First-principles data

Q: What does PBEsol give for In at the Mg position ($\mathrm{In_{Mg}}$) in MgSiN$_2$ (P3m1, #156) (site fraction 1/9) (remark: doubtful)?
A: The total spin magnetic moment of the cell is 0.317 Bohr magnetons and the maximum local spin moment is 0.011 Bohr magnetons.

Q: What does PBE give for Se substituting for Br in LiNaClBr (R3m) (under -1.5% of biaxial strain in the (0001) plane, 1 in 7)?
A: The total spin magnetic moment of the cell is 1 Bohr magnetons and the maximum local spin moment is 0.485 Bohr magnetons.

Q: What does HSE03 give for Sb at the S position ($\mathrm{Sb_{S}}$) (site 4 of 7) in W$_2$Mo$_2$S$_7$Se (Cm, #8) (site fraction 1/14) (remark: doubtful)?
A: The total spin magnetic moment of the cell is 0.002 Bohr magnetons and the maximum local spin moment is 0.004 Bohr magnetons.

Task: estimate the LDA+U result for P substituting for Se (site 5 of 6) in Mg3Cd2ZnSe6 (Cm) (5.56% P) (remark: doubtful: the moment doesn't fit the electron count, so bands are partly filled on this k-mesh).
Answer: total spin magnetic moment of the cell 0.824 Bohr magnetons and maximum local spin moment 0.178 Bohr magnetons

Task: estimate the r2SCAN result for a neutral Al vacancy in Al2S3 (R-3c) (30-atom cell) (remark: doubtful: the moment doesn't fit the electron count, so bands are partly filled on this k-mesh).
Answer: total spin magnetic moment of the cell 2.125 Bohr magnetons and maximum local spin moment 0.241 Bohr magnetons

Task: estimate the PBE result for Ti at the Sc position ($\mathrm{Ti_{Sc}}$) in ScInAl$_2$O$_6$ (R3, #146) (site fraction 1/4).
Answer: total spin magnetic moment of the cell 1 Bohr magnetons and maximum local spin moment 0.959 Bohr magnetons

Q: What does PBEsol give for Sb substituting for Sn in PbSnF4 (C2221) (1 in 4) (remark: doubtful)?
A: The total spin magnetic moment of the cell is 0.333 Bohr magnetons and the maximum local spin moment is 0.027 Bohr magnetons.

Task: estimate the r2SCAN result for Y at the Sr position ($\mathrm{Y_{Sr}}$) in tetragonal SrC$_2$ (I4/mmm, #139) (site fraction 1/8) (remark: doubtful: the moment doesn't fit the electron count, so bands are partly filled on this k-mesh).
Answer: total spin magnetic moment of the cell 0.548 Bohr magnetons and maximum local spin moment 0.039 Bohr magnetons